{"compound": "Sn3Co2V", "space_group": "Cmmm, #65", "method": "PBEsol+DMFT", "largest paramagnetic-state d-shell local moment at long times [μB]": 1.351, "largest unscreened (instantaneous) d-shell local moment [μB]": 2.309, "quasiparticle mass renormalization": 2.093}
{"compound": "Pb2AgClBr4", "space_group": "C2/m, #12", "system": "Bi_Pb, site fraction 1/6", "method": "vdW-DF-cx", "M_tot per cell [μB]": 0.999, "maximum local spin moment [μB]": 0.558}
{"compound": "NiMg5O6", "space_group": "C2/m, #12", "system": "neutral H_i, 36-atom supercell", "method": "PBEsol", "M_tot per cell [μB]": 4.999, "maximum local spin moment [μB]": 1.520}
{"compound": "CuScOS(100) surface", "space_group": "P4/nmm, #129", "system": "film thickness 10.8 Å", "method": "r²SCAN", "remark": "doubtful: the cells may differ in a second way, such as a distortion that only some of them made, so their differences needn't come from the stated change", "VBM depth below vacuum [eV]": 4.24}
{"compound": "Bi3Sr5O", "space_group": "Fmmm, #69", "system": "neutral Sr_Bi (site 1 of 3), 36-atom cell, chemical potentials of the pure elements", "method": "r²SCAN", "defect formation energy [eV]": 3.86}
{"compound": "ordered In0.2Ga0.8As0.2Sb0.8", "space_group": "Imm2, #44", "method": "PET-MAD-S 1.6 (machine-learned potential)", "mean atomic volume [A^3/atom]": 28.8}
{"compound": "InNi6V", "space_group": "P4/mmm, #123", "system": "neutral N_i, 32-atom supercell", "method": "r²SCAN", "density of states within about 0.4 eV of the Fermi energy [states/eV per atom]": 0.688}
{"compound": "ZnN2H4Te", "space_group": "P21", "system": "neutral H vacancy (site 4 of 4), 32-atom cell, from the pure elements", "method": "r2SCAN+rVV10", "defect formation energy [eV]": 1.72}
{"compound": "ordered Ta0.25Nb0.75Mo", "space_group": "Pmmm, #47", "system": "Pb_Mo (next to 4 Nb and 4 Ta), site fraction 1/16", "method": "AM05", "remark": "doubtful: it includes the strain energy of another functional's geometry", "substitution energy E_sub [eV]": 1.96}
{"compound": "ordered Si2.5Ge0.5SnC", "space_group": "Cm, #8", "method": "MACE-MPA-0 (machine-learned potential)", "longitudinal sound speed in the polycrystalline material [km s⁻¹]": 5.697, "transverse acoustic velocity vT in polycrystalline form [km s⁻¹]": 3.001, "Debye temperature (elastic) [K]": 375.8}
{"compound": "InPt2Ba(10-10) surface", "space_group": "P63/mmc, #194", "system": "film thickness 4.0 Å", "method": "r2SCAN+SOC", "remark": "doubtful", "density of states within about 0.2 eV of the Fermi energy [states/eV per atom]": 0.801}
{"compound": "NiY6Ge2", "space_group": "P-62m, #189", "method": "LAK", "remark": "doubtful: it includes the strain energy of another functional's geometry", "ΔHf [eV per atom]": -0.45}
{"compound": "Bi3Se4", "space_group": "R-3m", "system": "Sn substituting for Bi (site 2 of 2), 1 in 12", "method": "r2SCAN+SOC", "remark": "doubtful: it includes the strain energy of another functional's geometry", "substitution energy E_sub [eV]": -0.50}
{"compound": "Sc2Ag2Al", "space_group": "Cmmm", "system": "(110) surface, 12.6 Å film", "method": "PBEsol", "surface energy γ [J m⁻²]": 1.61}
{"compound": "In3PdCa3Ge2", "space_group": "P-62m, #189", "method": "r²SCAN", "mean atomic volume [A^3/atom]": 23.0}
{"compound": "ZrHfCN", "space_group": "P3m1, #156", "system": "Cl_N (site 1 of 3), site fraction 1/9", "method": "rMS-RPBEl", "density of states within about 0.4 eV of the Fermi energy [states/eV per atom]": 0.252}
{"compound": "La2Fe2Al2C", "space_group": "C2/m", "system": "(010) surface, 6.3 Å film", "method": "BEEF-vdW", "E_vac − EF [eV]": 3.84}
{"compound": "Al2Co2RhRuTa2", "space_group": "P-4m2, #115", "method": "PBEsol", "mean atomic volume [A^3/atom]": 13.7}
{"compound": "lithium niobate-type TiMgO3(11-20) surface", "system": "film thickness 7.6 Å", "method": "r2SCAN+D3(BJ)", "VBM depth below vacuum [eV]": 7.28}
{"compound": "BiSbSeTe2", "system": "sheet", "method": "LDA", "EA [eV]": 4.81}
{"compound": "Pd5YMg2", "space_group": "I4/mmm, #139", "system": "neutral N_i, 32-atom cell, chemical potentials of the pure elements", "method": "r²SCAN", "defect formation energy [eV]": 0.90}
{"compound": "NiCoRu6W8", "space_group": "Cmmm, #65", "method": "PBEsol+DMFT", "theoretical band gap Eg [eV]": 0.00}
{"compound": "CsCl-type CoSi", "space_group": "Pm-3m", "system": "Mn substituting for Co, 1 in 16", "method": "LDA", "density of states within about 0.4 eV of the Fermi energy [states/eV per atom]": 0.766, "degree of spin polarisation around EF [%]": -9.13, "M_tot per cell [μB]": 3.071, "maximum local spin moment [μB]": 0.484}
{"compound": "VB", "space_group": "P21/m", "method": "PBEsol+DMFT", "largest paramagnetic-state d-shell local moment at long times [μB]": 0.071, "largest unscreened (instantaneous) d-shell local moment [μB]": 1.764, "quasiparticle mass renormalization": 1.176}